trigonal Mg6Au2Pd (space group P-3m1, No. 164) by MACE-MPA-0 (machine-learned potential) → compression modulus 57 GPa
tetragonal YMn2Pb2 (space group I4/mmm, No. 139) by HSE06 hybrid DFT (remark: not the ground state) → compression modulus 54 GPa
cubic LaRu (space group Pm-3m, No. 221) by HSE06 hybrid DFT (remark: doubtful) → Fermi velocity averaged over the Fermi surface 8.509 10⁵ m/s
rhombohedral SrCaNI (space group R-3m, No. 166) by DD-r2SCANH → calculated smallest valence-to-conduction band gap at the same k-point 3.798 eV
monoclinic LaLuTa2O8 (space group C2, No. 5) by r2SCAN meta-GGA (remark: without LO-TO splitting) → top zone-centre optical mode 815 cm-1
rhombohedral Al4NP2As (space group R3m, No. 160) by PET-OMat-S (machine-learned potential) → formation energy per atom -0.53 eV/atom
trigonal MgZn5S6 (space group P3m1, No. 156) by r2SCAN meta-GGA (remark: without LO-TO splitting) → top zone-centre optical mode 404 cm-1
trigonal Pt3Ge2 (space group P-3m1, No. 164) by GAM (remark: doubtful: the cells may differ in a second way, such as a distortion that only some of them made, so their differences needn't come from the stated change) → average DOS within approximately ±0.2 eV of the Fermi level 0.454 states/eV per atom
trigonal CsInRuH6 (space group P312, No. 149) by MACE-MPA-0 (machine-learned potential) → min. optical phonon freq. at Γ (imag. as negative) 23.53 cm-1
hexagonal RbScO2 (space group P63/mmc, No. 194) by r2SCAN meta-GGA (remark: without LO-TO splitting) → top zone-centre optical mode 601 cm-1
tetragonal YBiO2I2 (space group P4mm, No. 99), +1% biaxial strain in the (001) plane by rVV10 → average volume per atom 25.0 A^3/atom
monoclinic PbGe3 (space group C2/m, No. 12) by DFT (PBEsol) → formation energy per atom 0.19 eV/atom
tetragonal La6Zn4AlSn (space group I4/mmm, No. 139) by r2SCAN meta-GGA → formation energy per atom -0.42 eV/atom
monoclinic Li2CdSnSe2Te2 (space group C2, No. 5) by DFT (PBEsol) (remark: without LO-TO splitting) → top zone-centre optical mode 365 cm-1
monoclinic Cd2Ge2AsP3 (space group C2, No. 5), +2% uniaxial strain along [100] by optB86b-vdW → calculated smallest valence-to-conduction band gap at the same k-point 0.442 eV
trigonal ZnSnTeO6 (space group P312, No. 149) by DFT (PBEsol) → ε(0) 15.0
Ru2TiCN2 (space group I4/mmm), on the lattice of Hf2TiCN2 by DFT (PBEsol) → calculated E_g 0.00 eV
Al4NPAs2 (space group P-42m), -1% biaxial strain in the (001) plane by DFT (PBEsol) → average volume per atom 18.2 A^3/atom
TiCu3Zn4 (space group P4/mmm) by r2SCAN meta-GGA → length of lattice vector a 3.939 Å, cell length c 6.813 Å, D_calc 7.854 g/cm3, avg. NN distance r_NN 2.571 Å
tetragonal VMnZn (space group I4mm, No. 107) by DFT (PBEsol) → average volume per atom 12.2 A^3/atom
monoclinic Na2HgSiS3Se (space group Cm, No. 8), on the lattice of Ag2HgSiS3Se by B1WC → calculated smallest valence-to-conduction band gap at the same k-point 2.609 eV
monoclinic ordered CSi0.5Ge1.5 (space group Cm, No. 8) by PET-OMAD-S (machine-learned potential) → average volume per atom 14.5 A^3/atom
tetragonal EuAg2Si2 (space group I4/mmm, No. 139) by PET-OMat-S (machine-learned potential) → min. optical phonon freq. at Γ (imag. as negative) 87.86 cm-1
monoclinic Cs2ScInTe4 (space group C2, No. 5) by mBEEF (remark: doubtful) → directionally averaged hole effective mass (harmonic mean) 1.408 m₀
tetragonal ordered MgSe0.25Te0.75 (space group I-42m, No. 121) by HSE06 hybrid DFT → calculated E_g 3.09 eV
rhombohedral ordered Ge0.75Sn0.25Te (space group R-3m, No. 166) by DFT (PBEsol) → min. optical phonon freq. at Γ (imag. as negative) -60.84 cm-1
tetragonal MgHfN2 (space group I-42d, No. 122) by r2SCAN meta-GGA → D_calc 6.832 g/cm3, avg. NN distance r_NN 2.071 Å, length of lattice vector a 4.824 Å, cell length c 9.643 Å, avg. NN distance at the Mg site (4 neighbors) 2.125 Å
Ag2Ga2GeO6 (space group C2/m), at 12 GPa by DFT (PBEsol) → length of lattice vector a 4.956 Å, cell parameter along the b axis 8.597 Å, cell length c 5.792 Å, D_calc 7.061 g/cm3, avg. NN distance r_NN 1.940 Å, shortest bond length from Ga to its first coordination sphere 1.950 Å
monoclinic BaNi2Si2 (space group C2/m, No. 12) by r2SCAN meta-GGA → avg. NN distance at the Si site (4 neighbors) 2.264 Å
orthorhombic Ti3Mo5 (space group Amm2, No. 38) by DFT (PBEsol) → compression modulus 205 GPa
tetragonal NbSiSe (space group P4/nmm, No. 129) by HSE06+D3(BJ) → calculated E_g 0.00 eV
triclinic Ag2Hg4B2Se3S5 (space group P1, No. 1) by DFT (PBEsol) → directionally averaged hole effective mass (harmonic mean) 0.170 m₀, polycrystalline shear modulus in the Voigt-Reuss-Hill approximation 21.31 GPa, E_Hill 57.77 GPa, highest Γ-point phonon frequency of the simulation cell 653.6 cm-1, energy relative to the composition-weighted average of AgHg2BS4 and AgHg2BSe4 in their Pmn21 forms -5.191 meV/atom, VRH Poisson's ratio 0.355